P-substituted 2H-MoSe₂ (P63/mmc, 1.56% of Se replaced, N_P = 5.0×10²⁰ cm⁻³) (bulk layered compound, periodic impurities in the neutral charge state, lattice vectors from r2SCAN+rVV10 before doping, SOC off) was studied in TASK on r2SCAN+rVV10 geometries (remark: not checked against measurements), where its energy of the minority-spin valence band edge relative to the majority-spin edge equals 0.014 eV.